Computed values

When VBiO₄ [C2] is calculated with r²SCAN, the E_f is -2.1 eV per atom.

When TlP [P2₁2₁2₁] is calculated with r²SCAN, the E_f is 0.0 eV per atom.

When WFeBaKO₅F [Imm2] is calculated with r²SCAN+U, the E_f is -2.5 eV per atom.

When PbAs₂Te₄ [Pnma] is calculated with r²SCAN+rVV10, the E_f is 0.0 eV per atom.

We ran r²SCAN on Fe₃Co₂Se₁₃ [C2/c] and found that its E_f is -0.2 eV per atom.

We ran optB86b-vdW on alpha-GeSe [Pnma] and found that its E_f is -0.2 eV per atom. In experiments on it, the formation enthalpy is -50.3 kJ/mol (298.15 K).

We ran r²SCAN+rVV10 on Cu₃NaS₃ [P6₃/mmc] (no spin) and found that its E_f is -0.5 eV per atom.

We ran r²SCAN on BeCoB [P-62m] and found that its E_f is -0.2 eV per atom.

When Ti₂Ac₂O₇ [Imma] is calculated with r²SCAN, the E_f is -3.5 eV per atom.

We ran r²SCAN on ScMgS₂ [R-3m] and found that its E_f is -1.8 eV per atom.

We ran r²SCAN on body-centered tetragonal BN and found that its E_f is -1.2 eV per atom. When BN (phase not stated) is measured, the formation enthalpy is -60.7 kcal/mol (powder, 298 K, combustion calorimetry).

We ran HSE06 on Sc(C₂H₃O₃N₂)(OH)F [P-1] and found that its E_f is -1.5 eV per atom.

We ran r²SCAN+rVV10 on BiTe₂S [Cmcm] and found that its E_f is -0.1 eV per atom.

We ran r²SCAN on La6Al14Sn18Ge2Sb19 [P-3m1] and found that its E_f is -0.4 eV per atom.

When Sn₄O₇ [P4₂/m] is calculated with r²SCAN, the E_f is -1.8 eV per atom.

When RaPb [Cmcm] is calculated with r²SCAN, the E_f is -0.7 eV per atom.